Computed values

At the DFT (PBE) level, the (001) surface of cubic palladium ditelluride (PdTe₂) [Pa3̄] (16.7 Å thick layer) shows a WF of 4.7 eV. At the hybrid DFT (HSE06) level, the (100) surface of tetragonal AgYTe₂ [P4̄2₁m] (13.8 Å thick layer) shows an E_vac − E_CBM of 4.3 eV. At the MACE-MPA-0 (machine-learned potential) level, a neutral O vacancy (next to 2 Ga and 1 In) in InGa2AlO6 [Cm] (30-atom cell, from the pure elements) shows a formation energy E_f of 3.4 eV. According to DFT (PBEsol), a neutral vacancy on the Ga sublattice (VGa) (site 2 of 3) in trigonal Al₂Ga₃InN₆ [P3m1] (36-atom simulation cell, with respect to the elemental phases) (remark: doubtful: it includes the strain energy of another functional's geometry) has a formation energy E_f of 7.7 eV. At the RPBE level, Bi substituting for Te in In2Ga2Se3Te [P3m1] (1 in 4) (remark: doubtful: the moment doesn't fit the electron count, so bands are partly filled on this k-mesh) shows a theoretical energy gap between occupied and unoccupied states of 0.000 eV. At the DFT (PBE) level, a neutral vacancy on the Ca sublattice (VCa) in C15 Ir₂Ca [Fd3̄m] (Ca-rich case, periodic cell with 24 atoms) (remark: doubtful: it includes the strain energy of another functional's geometry) shows a formation energy E_f of 3.5 eV. According to DFT (PBE), G-phase Ni₁₆Ta₆Si₇ has a near-Fermi-level density of states (DOS, window half-width ≈ 0.4 eV) of 0.615 states/eV per atom. At the DFT (PBE) level, the (010) surface of MoAg [P21/m] (8.2 Å film) shows a near-Fermi-level density of states (DOS, window half-width ≈ 0.2 eV) of 0.608 states/eV per atom.